Ru-site Cu at the [1-10] symmetric tilt Σ3 (112) grain boundary in CsCl-type RuAl, substitutional at the most compressed Ru site, one solute per 0.87 nm² | DFT-r2SCAN (remark: not checked against measurements; the host has moments that may be an artifact) | segregation energy from a substitutional site in bulk RuAl (negative if bound) 0.34 eV
the gas-phase dissociative electron attachment e⁻ + SiI(OMe)3 → Si(OMe)3 + I⁻ | ωB97M-V//ωB97X-D3(BJ) (remark: not checked against measurements) | thermochemical threshold energy at 0 K 0.70 eV
α-Ga2O3, Ti_i defect | DD-RSH-CAM (remark: a lower state may be missing; less sure for a partly filled d or f shell; the host's gap may be too wide; this method missed its lab check) | transition level above valence band (+3/+2) 4.83 eV | transition level below conduction band (+3/+2) 1.07 eV
clean Co(0001) surface, H2 adsorbed, A = 0.84 nm² per cell | transition-state theory on r2SCAN+rVV10 | Arrhenius activation energy of molecular desorption (250 °C) 0.27 eV | log10 of the prefactor of molecular desorption in s⁻¹ (250 °C) 14.1 | log10 of the rate constant of molecular desorption in s⁻¹ (150 °C) 10.8 | log10 of the rate constant of molecular desorption in s⁻¹ (250 °C) 11.4 | log10 of the rate constant of molecular desorption in s⁻¹ (350 °C) 11.9 | log10 of the rate constant of molecular desorption in s⁻¹ (450 °C) 12.2
Li and B co-doped wurtzite ZnO (25% and 25% of cation sites, respectively), single-domain, fully relaxed Zn24Li12B12O48 supercell, one special quasi-random structure | DFT (LDA) (remark: the same calculation in r2SCAN+rVV10 missed its lab check) | piezoelectric constant d33 12.5 pm/V | piezoelectric constant d31 -6.3 pm/V | piezoelectric constant d15 -9.3 pm/V | piezoelectric constant d33,f of a clamped film (along c) 6.06 pm/V
amorphous In-Ga-Zn oxide (In:Ga:Zn = 2:1:2), Ga atom (bonded to 5 O; 2.75 Å from the defect) at an O vacancy holding one H (charge -1; as H on metal; the missing O was bonded to 1 In, 1 Ga and 2 Zn; nearest metals Ga at 1.5 Å, In at 1.9 Å, Zn at 2.2 Å, In at 3.0 Å and In at 3.6 Å) | DFT-r2SCAN (remark: such values missed their lab check; a learned potential made the glass; metals trap two of the electrons, and in HSE06 such forms are almost never as stable as charge +1) | quadrupole coupling C_Q of ⁷¹Ga 23.5 MHz | field-gradient asymmetry η 0.48
amorphous In-Zn oxide (In:Zn = 1:3), O atom (of a hydroxyl; neighbours Zn at 2.03 Å (which has 4 O), Zn at 2.04 Å (4 O), Zn at 2.09 Å (4 O); H at 1.003 Å; 1.0 Å from the defect) at interstitial H (charge +1; as a hydroxyl; nearest metals Zn at 2.3 Å, Zn at 2.4 Å, Zn at 2.4 Å, Zn at 2.6 Å and Zn at 2.6 Å), 1 eV broadening, energy scale calibrated to ZnO's measured peak | r2SCAN with half a core hole (remark: not checked against measurements; a learned potential made the glass) | peak cross-section of the O K-edge absorption (the only peak) 1.43 Mb
otherwise H-covered Si(001)-2×1, with its top layer of Ge, reaction SnH2* → Sn* + H2(g) (elimination from an adsorbed fragment; the group's H leaves with one of its own H atoms) bridging neighbouring atoms of two dimers in one row (Ge and Ge), 2.36 nm² cell | transition-state theory on HSE06-D3(BJ)//r2SCAN+rVV10 with a CCSD(T) cluster correction (remark: not checked against measurements) | log10 of the rate constant of crossing the barrier in s⁻¹ (400 °C) 1.3 | log10 of the rate constant of crossing the barrier in s⁻¹ (600 °C) 4.1 | log10 of the rate constant of crossing the barrier in s⁻¹ (800 °C) 5.9 | log10 of the rate constant of crossing the barrier in s⁻¹ (1000 °C) 7.1
amorphous InGaZnO4 quenched at 270 K/ps, O atom (bonded to 1 In, 1 Ga and 1 Zn; 3.04 Å from the defect) at interstitial H (charge -1; as a hydroxyl; nearest metals Zn at 2.5 Å, In at 2.5 Å, In at 2.7 Å, Zn at 2.7 Å and Zn at 2.8 Å) | LAK on r2SCAN geometries (remark: such values missed their lab check; a learned potential made the glass; the structure isn't a minimum in HSE06; it may ionize in a larger cell; metals trap two of the electrons, and in HSE06 such forms are almost never as stable as charge +1; includes a lasting rearrangement of the glass) | quadrupole coupling C_Q of ¹⁷O 4.38 MHz
gaseous Te(NMe2)2, name: bis(dimethylamido)tellurium | ωB97M-V//ωB97X-D3(BJ) | Te 5p share of the extra electron's orbital in the relaxed anion 49 % | N 2p share of the extra electron's orbital in the relaxed anion 36 % | H 1s share of the extra electron's orbital in the relaxed anion 6 % | share of the extra electron's orbital in the relaxed anion that lies outside the free atoms' occupied shells 4 % | root-mean-square radius of the extra electron's orbital in the relaxed anion 2.2 Å
non-crystalline Al2O3 with 7.2 surface OH groups per square nanometer, reaction Mo(MeCp)(CO)2(NO) → Mo(MeCp)(CO)(NO)* + CO (Mo(MeCp)(CO)2(NO) = dicarbonyl(methylcyclopentadienyl)(nitrosyl)molybdenum) at a full inhibitor layer of acetylacetone (enol) (bound by Hacac + OH* → C5H7O2* + H2O; 3.6 per nm²), A = 1.11 nm² per cell | optB88-vdW//r2SCAN+rVV10 (remark: not checked against measurements; a surface atom is drawn up, over an unknown barrier; an unconfirmed saddle; one patch of a glass that a learned potential made; the slab has a lower form) | transition-state energy (relative to the separated reactants) 1.54 eV | activation barrier (from the adsorbed state) 2.32 eV | shift of the transition-state energy by the inhibitor (inhibited less uninhibited surface, each at its best site) 1.51 eV
gas-phase silylation Pt(CH3)3Cp + Si2H6 → Pt(SiH3)(CH3)2Cp + SiH3CH3 | transition-state theory with Eckart tunneling on PBE0-D3(BJ)//ωB97X-D3(BJ) (remark: not checked against measurements; part of the path wasn't followed, so the barrier may be higher) | log10 of the rate constant in cm³ molecule⁻¹ s⁻¹ (100 °C, high-pressure limit) -34.8 | log10 of the rate constant in cm³ molecule⁻¹ s⁻¹ (200 °C, high-pressure limit) -30.8 | log10 of the rate constant in cm³ molecule⁻¹ s⁻¹ (300 °C, high-pressure limit) -28.2 | log10 of the rate constant in cm³ molecule⁻¹ s⁻¹ (400 °C, high-pressure limit) -26.3
gaseous [MnBr2]2 | ωB97M-V//PBE0-D3(BJ) (remark: spin-contaminated; a ground state's spin is unsure) | ground-state spin multiplicity 1
AlF3/α-AlF3(01-12) with one AlF3 unit added, reaction Al* + 3 F* + 3 C2H6(g) → Al(C2H5)3(g) + 3 HF(g) at the added Al atom (originally bonded to 5 F), surface area of 1.92 nm² per cell | HSE06-D3(BJ)//r2SCAN+rVV10 (remark: r2SCAN+rVV10 missed its lab check on which materials etch) | overall reaction energy per atom removed 9.06 eV
methylated amorphous SiO2 as a model for SiOCH, with 2.8 Si–CH3 nm⁻² and 1.4 OH nm⁻², reaction C4H10O3P* + H2O → BuPO3H2 + OH* at a full inhibitor layer of butylphosphonic acid (bound by BuPO3H2 + OH* → PC4H10O3* + H2O; 0.7 per nm²), A = 1.45 nm² per cell | optB88-vdW//r2SCAN+rVV10 (remark: r2SCAN+rVV10 missed its lab check on layers' densities and losses; one patch of a glass that a learned potential made; the products lie above the transition state; the saddle covers only an earlier part of the step; the slab may have a lower form) | activation barrier (from the adsorbed state) 0.66 eV | transition-state energy (relative to the separated reactants) 0.16 eV
amorphous InGaZnO_x (In/Ga/Zn molar ratio 1/2/1), O atom (bonded to 2 Ga and 1 Zn; 2.88 Å from the defect) at an O vacancy holding one H (charge +1; as H on metal; the missing O was bonded to 1 In, 1 Ga and 1 Zn; nearest metals Ga at 1.7 Å, Zn at 1.9 Å, In at 2.9 Å, Zn at 3.5 Å and Ga at 3.5 Å) | DFT-r2SCAN (remark: not checked against measurements; a learned potential made the glass; includes a lasting rearrangement of the glass; without the cell's charged background, about 0.2 eV higher per unit of positive charge; with the core hole its sign may differ) | initial-state O 1s binding-energy shift (relative to its element's mean in the defect-free film) 0.01 eV | initial-state O 1s binding-energy shift (relative to the same atom without the defect) -0.07 eV
ZrCl4 on the TiN(111) surface passivated by 1 ML of oxygen in the next nitrogen lattice sites, a third of it O-H groups and the rest bare O, molecularly adsorbed at 1.08 per nm² | r2SCAN+rVV10 (remark: an idealized termination) | net Bader charge on the adsorbate -0.07 e | work function change on adsorption 2.08 eV
amorphous InGaZnO_x (In/Ga/Zn molar ratio 3/1/1), O atom (neighbours Ga at 1.96 Å (which has 3 O), In at 2.15 Å (4 O), In at 2.23 Å (5 O), In at 2.35 Å (6 O); 2.56 Å from the defect) at an O vacancy holding one H (charge 0; as H on metal; the missing O was bonded to 3 In and 1 Ga; nearest metals Ga at 1.6 Å, In at 2.3 Å, In at 2.5 Å, In at 3.6 Å and Ga at 3.8 Å) | LAK on r2SCAN geometries (remark: a learned potential made the glass; it may ionize in a larger cell; this form is never the stable one in HSE06) | net s spin on the atom (in its PAW sphere) 0.013 electrons | net p spin on the atom (in its PAW sphere) 0.064 electrons
Si(NH2)(OH)2-NHSiH3 + HF reaction in water (Si–N bond breaking, silicon nitride cluster model), 3 extra explicit H2O, [etchant] = 1 M, associative pathway | ωB97M-V/C-PCM//B3LYP-D4 (remark: this method missed its lab check; the change with temperature is unreliable; probably overstates the barrier, as another protonated group would leave first; ωB97M-V's Si-N barriers are far below those from measured etch rates) | log10 of the Eyring rate per bond in s⁻¹ (80 °C, 1 mol/L of etchant) 3.6
gas-phase dissociative ionization e⁻ + SiMe2Ph → SiMe2 + Ph⁺ + 2 e⁻ | ωB97M-V//ωB97X-D3(BJ) (remark: not checked against measurements) | thermochemical threshold energy at 0 K 11.16 eV
β-Si3N4, Si_i defect, charge -1, spin 1/2, about Cs symmetry, nucleus: N with 3 Si at 1.74 to 1.76 Å, 2.89 Å from the atom with the most spin | r2SCAN on HSE06 geometries | quadrupole coupling eQVzz/h of ¹⁴N -2.71 MHz | net spin on the atom (in its Voronoi cell) -0.005 electrons
LiNbO3-type LiTaO3, Cl_O defect | DFT-HSE06 (remark: this method missed its lab check on levels) | emission width at 300 K (hole capture at charge 0) 0.68 eV
rock-salt SnP in Fm-3m, no. 225 | DFT-PBEsol | lattice constant a 5.5138 Å; vs experiment: a = 5.536 Å (NaCl type)
elementary step SiCl3CH2CHCH2* → SiCl2CH2CHCH2* + Cl* on the Si-terminated (011) surface of PtSi (axes b < a < c) | rev-vdW-DF2 (remark: not checked against measurements) | reaction energy (each species adsorbed separately) -1.04 eV